First-principles data

- Ti5In6 in C2/m, Nb substituting for Ti (site 2 of 3), 1 in 15: PET-OMat-S (machine-learned potential) substitution energy 0.64 eV
- cubic titanium trialuminide, lead-on-titanium substitution (Pb(Ti)), Pb doping level: 12.5%: HSE12s near-Fermi-level density of states (DOS, window half-width ≈ 0.4 eV) 0.446 states/eV per atom
- F8Ni2Pt, (001) film, film thickness ~8 Å, plane indexed on the ordered lattice, Br replacing the outermost F atoms: DFT-r2SCAN highest spin magnetic moment among all atomic sites 1.736 μB
- Cu3Au-type Pt3Sn, beryllium-on-tin substitution (Be(Sn)), on 1 of 8 sublattice sites: DFT-r2SCAN near-Fermi-level density of states (DOS, window half-width ≈ 0.4 eV) 0.391 states/eV per atom
- SrNiGeN in P4/nmm: DFT-r2SCAN formation energy -0.68 eV atom⁻¹
- Mo4Nb3Ti in Pmmm, #47: vdW-DF-cx near-Fermi-level density of states (DOS, window half-width ≈ 0.4 eV) 0.968 states/eV per atom
- NbRhSi in Pnma, #62: optB88-vdW near-Fermi-level density of states (DOS, window half-width ≈ 0.4 eV) 0.433 states/eV per atom
- nickel metavanadate in C2/c, #15, (001) surface plane, 8.0 Å thick film: DFT-HSE06 (remark: doubtful: two programs disagree under PBEsol) calculated E_g 3.95 eV
- BaO6PbTi2 in Amm2, #38, indium-on-lead substitution (In(Pb)), on 1 of 4 sublattice sites: DFT-r2SCAN calculated max. energy gap near E_F 1.485 eV, calculated energy of the lowest unoccupied state relative to the highest occupied state 0.920 eV
- Mg2CuAl in P63/mmc, (11-20) surface, 10.9 Å film: DFT-r2SCAN mean nearest-neighbor separation 2.611 Å, film thickness (nucleus to nucleus) 9.314 Å, minimum atomic pair distance r_min 2.403 Å
- Ti4MoIr3 in I4/mmm, neutral Ir vacancy (site 1 of 2), 32-atom cell, from the pure elements: DFT-PBEsol energy of formation 3.73 eV
- Zr2TeSe3 in Cm: vdW-DF3-opt2 formation energy -1.14 eV atom⁻¹
- YSc4In3N8 in P2/m, neutral In vacancy (site 2 of 2), 32-atom cell: DFT-r2SCAN average outward displacement of the defect's nearest neighbors 0.111 Å, largest displacement magnitude among host-lattice atoms 0.122 Å
- BiFS in P3m1, #156, sheet, 3 ML: HSE06+D3 (remark: doubtful) EA 6.48 eV
- V2Se3SN6Cl4 in P1: HSE06+D3 calculated E_g 1.70 eV
- PbCl2-type calcium fluoride, rhodium-on-calcium substitution (Rh(Ca)), on 1 of 8 sublattice sites: r2SCAN-L net magnetic moment of the simulation cell (spin only) 3 μB, highest spin magnetic moment among all atomic sites 2.511 μB